Calculated properties

SrCuNiAs2 (I-4m2), (100) surface, 6.2 Å film | DFT (LDA) (remark: doubtful: it includes the strain energy of another functional's geometry) | γ$_{surf}$ 1.1 J m⁻²
Ag, (0001) film, about 7 Å thick, with Cu for the outermost Ag | DFT (LDA) (remark: doubtful) | mean density of states in a window of roughly ±0.2 eV centred on E$_{F}$ 0.366 states/eV per atom
TiNbGe$_{2}$ (No. 65) | WC | mean density of states in a window of roughly ±0.2 eV centred on E$_{F}$ 0.587 states/eV per atom
In$_{2}$AsSb (No. 156), neutral arsenic on the antimony site ($\mathrm{As_{Sb}}$), 36-atom host supercell | DFT (LDA) | computed energy gap between occupied and unoccupied states 0.000 eV
NbMoSSe$_{3}$ (No. 156) | GFN1-xTB (tight binding) | mean density of states in a window of roughly ±0.4 eV centred on E$_{F}$ 0.562 states/eV per atom
ZrTiSi$_{2}$ (No. 31), (110) slab, film thickness 9.7 Å | DFT-PBEsol | E$_{vac}$ − E$_{F}$ 4.2 eV
InGaS$_{3}$ (No. 161) | PBE+D3 | elastic tensor component C$_{44}$ 9.62 GPa | Poisson's ratio (Hill) 0.392 | longitudinal wave velocity of the polycrystalline aggregate 4.672 km s⁻¹ | v$_{t}$ (polycrystal) 1.968 km s⁻¹ | elastic-constant Debye temperature T$_{D}$ 242.4 K
MoWTe$_{4}$ (No. 12), freestanding sheet, 4 monolayers | PBE0@PBE | computed bandgap energy 1.9 eV
β-PtI2 (P21/c), (110) surface, 10.3 Å film | DFT-PBEsol | γ$_{surf}$ 0.2 J m⁻²
CuAlNCl (No. 156) | SevenNet-l3i5+D3(BJ) (machine-learned potential) | E$_{form}$ -0.8 eV atom⁻¹
CaZrSb$_{2}$ (No. 166) | DFT-PBE | E$_{form}$ -0.8 eV atom⁻¹
TaNbCS (No. 44), (010) slab, film thickness 4.7 Å | DFT-PBEsol | mean density of states in a window of roughly ±0.2 eV centred on E$_{F}$ 0.730 states/eV per atom
Zr2Co2PSb (R3m) | DFT-PBE | V/N 17 A^3/atom
covellite copper(II) sulfide (No. 194), neutral sulfur-site vacancy ($\mathrm{V_{S}}$) (4-fold site), S-rich environment, 36 atoms per supercell | DFT (r2SCAN) (remark: doubtful: it includes the strain energy of another functional's geometry) | formation energy E$_{f}$ 1.8 eV
Nb$_{2}$AsP (No. 44), (010) slab, film thickness 6.8 Å | DFT (LDA) | E$_{vac}$ − E$_{F}$ 4.6 eV
WGeSi (Cm), Bi substituting for Ge (next to 1 Ge, 4 Si and 5 W), 11.1% Bi | DFT-PBE | mean density of states in a window of roughly ±0.4 eV centred on E$_{F}$ 0.244 states/eV per atom